Simulation summary

| crystal | symmetry | system | method | remark | activation energy for Rh-vacancy-mediated diffusion at equilibrium under Rh-rich conditions, referenced to the most stable site [eV] | Q (V_Rh mechanism, equilibrium, Al-rich, from the most stable site) [eV] |
|---|---|---|---|---|---|---|
| RhAl | Pm-3m | scandium impurity atoms dissolved, chemical potentials bounded by the elemental phases or spontaneous vacancy formation, competing compounds not considered | PBEsol on r²SCAN geometries | the same calculation in r2SCAN missed its lab check; may not be converged with the cell's size; this route is in doubt | 9.89 | 4.09 |